Calculated properties

Q: What does HSE06-D3//r²SCAN+rVV10 give for atomic H adsorbed on Si(111), with one CH3 on each top Si atom (coverage 0.87 per nm²) (remark: not checked against measurements; the gap nearly closes, so it's sensitive to the cell and method; at best metastable, as a reacted form is lower in r2SCAN+rVV10; a bond of the surface opens)?
A: The ΔE_ads (negative means binding) is -0.33 eV and the adsorption energy referenced to half a gas-phase H2 molecule is 1.93 eV.

Q: What does optB88-vdW//rev-vdW-DF2 give for MoO3 on Mo(110) (remark: the same calculation in rev-vdW-DF2 missed its lab check; some starts fell apart, so it may be short-lived)?
A: The binding energy to the surface (negative if bound) is -6.17 eV and the reaction energy of formation from solid molybdenum, gaseous H2O and gaseous H2 is -3.44 eV.

Task: estimate the RPBE-D3//r²SCAN+rVV10 result for SiH(NMe2)3 adsorbed on amorphous SiO2 with 4.1 Si-CH3 per nm² (coverage 0.69 per nm², intact) (remark: not checked against measurements; one small patch, and a learned potential made the glass).
Answer: ΔE_ads (negative means binding) -0.71 eV

Q: What does r²SCAN+rVV10 give for Ta(NtBu)(NEtMe)3 adsorbed on hydroxylated α-Al2O3(0001), with 15.3 bridging OH per nm² (coverage 0.73 per nm², intact) (remark: not checked against measurements)?
A: The ΔE_ads (negative means binding) is -1.14 eV.

Q: What does r²SCAN+rVV10 give for imidazole adsorbed on TiN(111), with a full layer of NH in the places of the next N (coverage 1.08 per nm², intact) (remark: not checked against measurements; an idealized termination)?
A: The ΔE_ads (negative means binding) is -0.45 eV.

Task: estimate the ωB97M-V//r²SCAN+rVV10 result for AlMe2Cl adsorbed on β-Si3N4(0001) with 6.0 F and 6.0 NH per nm² (coverage 0.67 per nm², intact) (remark: not checked against measurements; counts from the monomer, though the vapour can be largely dimers).
Answer: ΔE_ads (negative means binding) -0.92 eV

Q: What does HSE06-D3//r²SCAN+rVV10 give for hexafluorobutadiene adsorbed on hydroxylated monoclinic HfO2(-111), with 2.3 terminal OH and 2.3 bridging OH per nm² (coverage 0.76 per nm², intact) (remark: not checked against measurements; a bond of the surface opens)?
A: The ΔE_ads (negative means binding) is -1.04 eV.

Q: What does r²SCAN+rVV10 give for adsorption system of Si2H6 on hydroxylated ZrO2(-111) (monoclinic phase), 4.5 bridging OH nm^-2 (coverage 0.75 per nm², intact) (remark: not checked against measurements; a bond of the surface opens)?
A: The ΔE_ads (negative means binding) is -0.83 eV.

Task: estimate the rev-vdW-DF2//r²SCAN+rVV10 result for Ru(EtCp)2 adsorbed on Ge(100)-(2×1), with one H on each dimer atom (coverage 0.78 per nm², intact) (remark: not checked against measurements).
Answer: ΔE_ads (negative means binding) -0.59 eV

Q: What does r²SCAN+rVV10 give for Ru(acac)3 adsorbed on bare Ru(0001) (coverage 0.63 per nm², intact) (remark: this method missed its lab check; partly dissociated, with a bond stretched by over 18%)?
A: The ΔE_ads (negative means binding) is -4.39 eV.

Q: What does RPBE//rev-vdW-DF2 give for SiHF3 adsorbed on Rh(111) (remark: the same calculation in rev-vdW-DF2 missed its lab check; some starts fell apart, so it may be short-lived)?
A: The binding energy to the surface (negative if bound) is 0.14 eV and the formation energy E_f with respect to gaseous HF, SiH4 and H2 is -3.38 eV.

Q: What does HSE06-D3//r²SCAN+rVV10 give for adsorbed NH2 on rutile TiO2(110) after fluorination to 5.2 terminal plus 5.2 bridging F per nm² (coverage 0.87 per nm², intact) (remark: not checked against measurements; depends on the slab's thickness; the surface is metastable, as it has a lower form)?
A: The ΔE_ads (negative means binding) is -0.53 eV.